DFT results

We ran r²SCAN on CsNbN2 in Fd-3m, cubic and found that its formation energy is -1.00 eV per atom.
When Sr4PI5 in C2/m, monoclinic is calculated with r²SCAN, the formation energy is -1.85 eV per atom.
We ran r2SCAN+U on Na2Ni3O5 in P-1 and found that its formation energy is -1.23 eV per atom.
We ran r²SCAN on dibarium titanate in I4/mmm, tetragonal and found that its formation energy is -3.27 eV per atom. Experiment gives Ba2TiO4 (P21/c) a formation enthalpy of -2243 kJ/mol, or -3.3211 eV/atom (298 K).
We ran r²SCAN on Cu2GaAlS4 in I-4 and found that its formation energy is -0.84 eV per atom.
We ran r²SCAN on Ti3InN in Pm-3m and found that its formation energy is -0.98 eV per atom.
When Ca2ZnSn3 in P6_3/mmc, hexagonal is calculated with r²SCAN, the formation energy is -0.54 eV per atom.
We ran r2SCAN+rVV10 on o-silicon diphosphide in Pbam, orthorhombic and found that its formation energy is -0.15 eV per atom.